Computed values

α-cristobalite SiO2(101) with 4.9 single silanols per nm², reaction O-HfCl3* + H2O + H2O → O-HfCl2(OH)* + HCl + H2O (co-reactant's ligand exchange; following O-H* + HfCl4 → O-HfCl3* + HCl; the grafted Hf is bonded to one O and one OH of the surface), 1.63 nm² cell by r²SCAN+rVV10 (remark: the saddle may be that of another motion) → R(H-O) in the transition-state geometry, new bond 1.03 Å, R(H-Cl) in the transition-state geometry, new bond 1.62 Å, R(Hf-O) in the transition-state geometry, new bond 2.00 Å, TS bond length of the shorter of the two O–H bonds that are cleaved 1.15 Å, TS bond length of the longer of the two O–H bonds that are cleaved 1.51 Å, transition-state interatomic distance of the Hf–Cl bond broken in the reaction 4.00 Å
gaseous CFBr3, name: tribromofluoromethane by ωB97X-D3(BJ) → energy of zero-point vibrations 0.266 eV, lowest vibrational frequency in the harmonic approximation 153 cm⁻¹, max. harmonic vib. freq. 1112 cm⁻¹
Mo in place of one Si atom 0.3 Å below the Si-terminated C49-TiSi2(021) surface, axes a < c < b by RPBE on rescaled rev-vdW-DF2 geometries (remark: the same calculation in rev-vdW-DF2 missed its lab check on pure metals; the real surface would probably be partly covered by its own adatoms) → substitution energy E_sub (Mo on the Si site, elemental solid reference states) 1.73 eV, seg. energy (ref. like site at depth 5.1 Å, negative favors this site) -0.33 eV
reaction Rh(cod)(Cp)* → Rh(cyclo[CCHCHCHCH])(cod)* + H* on Rh(111) precovered with 5.1 H per nm², 1.57 nm² cell, cod: 1,5-cyclooctadiene by harmonic transition-state theory on optB88-vdW//rev-vdW-DF2 (remark: the same calculation in rev-vdW-DF2 missed its lab check on clean surfaces' barriers; the barrier may be too high, as the path starts above the reactants' lowest state; any barrier to entering the layer is left out; may be too fast, as any rise to the separated fragments isn't counted) → log10 of the probability of reaction per impinging gas molecule at 300 °C, provided the layer does not block it 0.0
isolated neutral Sr–Sn diatomic system, lowest electronic state found, classical scattering by the repulsive part of the potential, by centre-of-mass energy by scalar-relativistic LDA (remark: not checked against measurements) → diffusion cross-section Q⁽¹⁾ at E = 100 eV 5.33 Å², diffusion cross-section Q⁽¹⁾ at E = 300 eV 3.28 Å², diffusion cross-section Q⁽¹⁾ at E = 1000 eV 1.82 Å², diffusion cross-section Q⁽¹⁾ at E = 3000 eV 0.962 Å²
unsupported (-201) thin film of β-phase (C2/m) Ga2O3 with a thickness of 6 cation layers, indexed on a 12.2 × 3.0 × 5.8 Å cell, 2×1 cell, with 1 × (3 O replaced by 2 N) on each face per 45 Å² cell by r²SCAN+rVV10 (remark: not checked against measurements) → interlayer separation Δz between cation planes 1 and 2 (plane 1 at the surface, two-face average) 1.707 Å, interlayer separation Δz between cation planes 2 and 3 (plane 1 at the surface, two-face average) 2.792 Å, interlayer separation Δz between cation planes 3 and 4 (plane 1 at the surface, two-face average) 1.876 Å
originally bare m-ZrO2(-111) slab with 3.0 S atoms/nm² substituted on O sites, 1.33 nm² cell by r²SCAN+rVV10 → mean Bader charge before modification of surface Zr bonded to 1 S of the added atoms 2.65 e, Q_Bader (mean, after modification) of surface Zr bonded to 1 added S 2.58 e, average initial length of the Zr–O back bonds left unbroken by the modification, for surface Zr atoms that bond to 1 added S 2.135 Å, mean bond distance from surface Zr carrying 1 added S to its back-bonded O neighbours, intact bonds, after modification 2.118 Å
amorphous InGaZnO4 of low density (5.53 g/cm³), interstitial H (charge 0; as H on metal; nearest metals In at 2.1 Å, In at 2.7 Å, In at 2.8 Å, Zn at 3.0 Å and In at 3.4 Å) by DFT-r2SCAN (remark: not checked against measurements; a learned potential made the glass; this form is never the stable one in HSE06) → standard deviation σ of the entire In, Ga and H hyperfine pattern in ESR 34.1 mT, RMS field spread σB of the whole In, Ga and H EPR hyperfine pattern about its center of gravity (largest single-nucleus contribution excluded) 21.4 mT, fractional spin participation ratio in a supercell of approximately 170 atoms 0.018
electron-attachment-induced NH2 loss from gas-phase Se(NH2)2 giving Se(NH2)⁻ by B2GP-PLYP-D3(BJ)//ωB97X-D3(BJ) (remark: not checked against measurements) → 0 K thermochemical threshold energy 0.94 eV
the reaction WOCl4(g) → W(s) + 2 Cl2(g) + 1/2 O2(g) by ωB97M(2) with measured sublimation enthalpies (remark: the same calculation in ωB97M-V missed its lab check) → heat of reaction at 298 K (ΔH) 7.45 eV
amorphous HfO2 surface bearing 6.7 OH groups per nm², reaction O-[C3H9Si]* + Hf(MeCp)2Me(OMe) → O-Hf(MeCp)2(OMe)* + [C3H9Si]Me (Hf(MeCp)2Me(OMe) = methoxo(methyl)bis(methylcyclopentadienyl)hafnium) at a full inhibitor layer of (dimethylamino)trimethylsilane (bound by SiMe3(NMe2) + H* → SiC3H9* + C2H7N; 2.5 per nm²), 1.19 nm² cell, gas at 10 Pa by transition-state theory on rev-vdW-DF2//r²SCAN+rVV10 (remark: not checked against measurements; a higher saddle may lie on the way; a spectator ligand has slipped on or left its metal; an unconfirmed saddle; one patch of a glass that a learned potential made; with estimated vibrations) → log10 of the rate constant from the adsorbed state in s⁻¹ at 250 °C -23.9
wurtzite AlN [P6_3mc], Y atom occupying an Al lattice site (YAl), neutral, 1e20 defects/cm³ by r²SCAN + T-matrix and Boltzmann transport (remark: this method missed its lab check) → average phonon-defect scattering rate at 2 THz due to force-constant changes only 0.72 ns⁻¹, average phonon-defect scattering rate at 3 THz due to force-constant changes only 4.7 ns⁻¹, average phonon-defect scattering rate at 4 THz due to force-constant changes only 24 ns⁻¹, average phonon-defect scattering rate at 6 THz due to force-constant changes only 200 ns⁻¹, average phonon-defect scattering rate at 8 THz due to force-constant changes only 88 ns⁻¹, average phonon-defect scattering rate at 12 THz due to force-constant changes only 28 ns⁻¹